Crystal	System	Method	Remark	Result
amorphous HfO2 with 6.7 OH/nm²	reaction O-H* + Hf(NMe2)4 → O-Hf(NMe2)3* + HNMe2 (Hf(NMe2)4 = tetrakis(dimethylamido)hafnium) at a full inhibitor layer of benzoic acid (bound by PhCOOH + OH* → C7H5O2* + H2O; 5.0 per nm²), 10 Pa gas pressure, 1.19 nm² cell	transition-state theory on r2SCAN+rVV10	not checked against measurements; from a constrained structure, not a true saddle; one patch of a glass that a learned potential made; the final products' energy is unknown; with estimated vibrations	common logarithm of the net per-site reaction rate in s⁻¹ at 150 °C, competition from other reactions ignored -101.8; common logarithm of the net per-site reaction rate in s⁻¹ at 250 °C, competition from other reactions ignored -83.4; common logarithm of the net per-site reaction rate in s⁻¹ at 350 °C, competition from other reactions ignored -70.8
Si(100)-(2×1) surface with one NH2 and one H per dimer and all NH2 groups aligned on one side of the row	reaction N-H* + RuCp2 → N-Ru(C5H5)* + CpH (RuCp2 = bis(cyclopentadienyl)ruthenium), 10 Pa gas pressure, 1.18 nm² cell	transition-state theory on optB88-vdW//r2SCAN+rVV10	r2SCAN+rVV10 missed its lab check on sticking probabilities; a higher saddle may lie on the way; an upper limit; with estimated vibrations	common logarithm of the net per-site reaction rate in s⁻¹ at 150 °C, competition from other reactions ignored -15.1; common logarithm of the net per-site reaction rate in s⁻¹ at 250 °C, competition from other reactions ignored -12.0; common logarithm of the net per-site reaction rate in s⁻¹ at 350 °C, competition from other reactions ignored -9.9; common logarithm of the net per-site reaction rate in s⁻¹ at 450 °C, competition from other reactions ignored -8.4
bare Rh(111)	reaction SiMe3(NMe2) → SiMe3* + NMe2* (SiMe3(NMe2) = (dimethylamino)trimethylsilane), 0.99 nm² cell, gas at 10 Pa	transition-state theory on rev-vdW-DF2//r2SCAN+rVV10	this method missed its lab check on sticking probabilities; crowded by its periodic images; from a constrained structure, not a true saddle; its electronic state is in doubt; r2SCAN+rVV10's magnetism here may be an artefact; the product can fall back, so it assumes a further step that takes 1 s; with estimated vibrations	common logarithm of the net per-site reaction rate in s⁻¹ at 150 °C, competition from other reactions ignored 3.8; common logarithm of the net per-site reaction rate in s⁻¹ at 250 °C, competition from other reactions ignored 0.6; common logarithm of the net per-site reaction rate in s⁻¹ at 350 °C, competition from other reactions ignored -1.8; common logarithm of the net per-site reaction rate in s⁻¹ at 450 °C, competition from other reactions ignored -3.4
hydroxylated hexagonal La2O3(0001) (10.0 OH/nm²)	tetrakis(dimethylamido)hafnium adsorbed on a full inhibitor layer of aniline (bound by aniline + OH* → C6H6N* + H2O; 3.3 per nm²), less one molecule per cell,, 1.20 nm² surface unit cell	ωB97M-V//r2SCAN+rVV10	not checked against measurements; the slab has a lower form; the surface has many forms, and lower ones may exist	molecular ΔE_ads (negative for binding) -1.05 eV
pristine W(110)	reaction Ru(EtCp)2 → C14H17Ru* + H* (by C-H scission; Ru(EtCp)2 = bis(ethylcyclopentadienyl)ruthenium) at a full inhibitor layer of butanethiol (bound by BuSH → C4H9S* + ½ H2; 6.1 per nm²), 10 Pa gas pressure, 1.48 nm² cell	transition-state theory on optB88-vdW//r2SCAN+rVV10	not checked against measurements; from a constrained structure, not a true saddle; with estimated vibrations	kB T² d ln k/dT for the reaction from the adsorbed state at 250 °C 5.85 eV; log10 of the rate constant from the adsorbed state in s⁻¹ at 250 °C -43.8; log10 of the reaction probability per impingement at T = 250 °C -57.2
Ge(100) (2×1) reconstructed surface with every dimer atom capped by one H	reaction Ge-H* + HfCl4 → Ge-HfCl3* + HCl, 1.28 nm² surface unit cell	optB88-vdW//r2SCAN+rVV10	not checked against measurements	reaction energy to the adsorbed products, relative to the separated reactants 0.58 eV; overall reaction energy, separated reactants to separated products 1.00 eV; energy cost of desorbing the volatile by-product 0.41 eV
clean TiN (100) facet	dicarbonyl(cyclopentadienyl)(ethyl)ruthenium adsorbed on a full inhibitor layer of butanethiol (bound by BuSH → C4H9S* + ½ H2; 5.6 per nm²), 1.78 nm² surface unit cell	rev-vdW-DF2//r2SCAN+rVV10	not checked against measurements; its electronic state is in doubt; the reference layer relaxed to a lower form	molecular ΔE_ads (negative for binding) -0.32 eV
pristine Cu(111)	reaction Ru(tmm)(CO)3 → Ru(tmm)(CO)2* + CO* (Ru(tmm)(CO)3 = tricarbonyl(trimethylenemethane)ruthenium) at a full inhibitor layer of thiophene (bound by thiophene → C4H3S* + ½ H2; 4.7 per nm²), less one molecule per cell,, 10 Pa gas pressure, 1.48 nm² cell	transition-state theory on rev-vdW-DF2//r2SCAN+rVV10	not checked against measurements; from a constrained structure, not a true saddle; the inhibitors move aside, over an unknown barrier; with estimated vibrations	log10 of the rate constant from the adsorbed state in s⁻¹ at 250 °C -9.8